Computed values

When a 2D sheet of BiSbS3 (at the lattice parameters of BiSbSe3) is calculated with PBEsol (remark: doubtful), the electron affinity is 5.70 eV.
We ran PBE on tetragonal Pb2HfZrO6 [P4/mmm] and found that its theoretical band gap is 2.38 eV.
We ran PET-OMat-S (machine-learned potential) on cubic GaAlSb2 [F-43m] and found that its bulk modulus is 48 GPa.
When InGa2Al2N5 [R3m] (-0.8% biaxial strain in the (11-20) plane) is calculated with r2SCAN, the hole mass (harmonic mean over directions) is 0.693 m_e, the energy relative to the unstrained cell is 1.983 meV/atom and the mean in-plane stress, positive in tension is -3.219 GPa.
When Mg6AlSn [P-6m2] (+2.25% biaxial strain in the (11-20) plane, other dimensions held) is calculated with PBE, the mean distance to the nearest neighbour is 3.113 Å, the shortest distance from Mg to its first shell of neighbours is 3.081 Å and the longest distance from Mg to its first shell of neighbours is 3.255 Å.
When tetragonal Ca2HfRuO6 [P4/mmm] is calculated with PBE (remark: doubtful), the density of states within about 0.2 eV of the Fermi level is 0.263 states/eV per atom, the spin polarisation near the Fermi level is -48.66 % and the largest spin moment on one atom is 1.400 μB.
When RuO2 [Pa-3] is calculated with LAK (remark: doubtful: it includes the strain energy of another functional's geometry), the energy relative to the rutile structure is 92.67 meV/atom.
We ran MACE-MPA-0 (machine-learned potential) on TaNbO5 [Pmm2] and found that its volume is 14.4 Å³ per atom.
When tetragonal KLaSn2O6 [P4/mmm] is calculated with LAK (remark: doubtful), the hole mass (harmonic mean over directions) is 1.931 m_e.
We ran PBE on In2AlSb3 [Imm2] (on the lattice of Ga2AlSb3) (remark: doubtful) and found that its mean electron mass is 0.30 electron masses.
We ran PBE on monoclinic Ge4SSe3 [Pm] (+1% strain applied along the [010] axis) and found that its mean electron mass is 0.24 electron masses.
When A15 Ta3Sn ((001) biaxial strain, ε∥ = +2.4%, ε⊥ = 0) is calculated with PBEsol, the density of states within about 0.2 eV of the Fermi level is 1.115 states/eV per atom, the energy relative to the unstrained cell is 26.11 meV/atom and the mean in-plane stress, positive in tension is 9.499 GPa.
When AuCuSn2 [P-31m] is calculated with PBEsol, the lattice constant a is 7.360 Å, the lattice constant c is 5.240 Å, the density is 10.09 g/cm³, the mean distance to the nearest neighbour is 2.684 Å, the shortest distance from Sn to its first shell of neighbours is 2.748 Å and the longest distance from Sn to its first shell of neighbours is 2.826 Å.
When monoclinic HfTiO4 [C2/m] (+2% biaxial strain parallel to (010)) is calculated with PET-OMat-S (machine-learned potential), the energy relative to the unstrained cell is 10.10 meV/atom and the mean in-plane stress, positive in tension is 5.894 GPa.
When trigonal BaSr2Ti3O9 [P-3m1] (+1.5% biaxial strain parallel to (0001)) is calculated with rigid-ion Morse (force field), the volume is 12.6 Å³ per atom.
We ran PBEsol on orthorhombic PdSi [Pmmn] and found that its transverse speed of sound in a polycrystal is 2.587 km/s and its elastic Debye temperature is 360.1 K.
We ran PBE on hexagonal Fe3GeS4O [P-6m2] (+1.2% biaxial strain parallel to (0001)) and found that its density of states within about 0.2 eV of the Fermi level is 0.990 states/eV per atom, its spin polarisation near the Fermi level is -52.24 %, its largest spin moment on one atom is 3.353 μB, its energy relative to the unstrained cell is 1.523 meV/atom and its mean in-plane stress, positive in tension is 1.348 GPa.
We ran PBEsol on trigonal Cd2SeTe [P3m1] and found that its bulk modulus is 45 GPa.
We ran vdW-DF2 on a 2D sheet of CdI2 and found that its ionization potential is 6.71 eV.
When orthorhombic SnSi2N4 [Imma] is calculated with PET-MAD-S 1.6+D3(BJ) (machine-learned potential), the energy of formation is -0.59 eV per atom.
When rhombohedral TiCrC2 [R-3m] (-2.4% strain applied along the [0001] axis) is calculated with PET-OMat-S (machine-learned potential), the lowest optical phonon at the zone centre (negative if imaginary) is 153.1 cm⁻¹.
When InGaP2 [Cm] (+0.5% biaxial strain in the (001) plane) is calculated with PBEsol, the energy relative to the unstrained cell is 0.412 meV/atom and the mean in-plane stress, positive in tension is 0.643 GPa.
We ran MS2 on cubic MgCu3O4 [P-43m] and found that its density of states within about 0.2 eV of the Fermi level is 0.535 states/eV per atom, its spin polarisation near the Fermi level is -90.55 % and its largest spin moment on one atom is 0.640 μB.
We ran PBE+D3(BJ) on rock-salt SiC (remark: doubtful: it includes the strain energy of another functional's geometry) and found that its energy of formation is 0.37 eV per atom. As measured, SiC (cubic, beta, F-43m) has a formation enthalpy of -65.3 kJ/mol (298.15 K).